At the GGA-PBEsol level, Hf5VC4 (P-3m1) (remark: doubtful: the k-mesh, or the interpolation on it, may be too coarse) shows a density of states N(E) averaged over approximately E_F ± 0.2 eV of 0.335 states/eV per atom.
At the vdW-DF level, cubic CaVO₃ shows a V/N of 11.3 Å³/atom.